Computed values

| formula | space group | theory | hole Fermi surface complexity factor (HSE06) | minimum effective mass of holes over all directions at the HSE06 level [m₀] | HSE06 minimum direct VB1–VB2 splitting near the VBM [eV] | assured hole Fermi surface complexity factor (HSE06) | assured hole DOS mass mdh calculated with the HSE06 hybrid functional [m₀] |
|---|---|---|---|---|---|---|---|
| BaCdAsF | P4/nmm, #129 | DFT-HSE06 | 2.6 | 0.37 | 0.18 | 2.6 | 1.04 |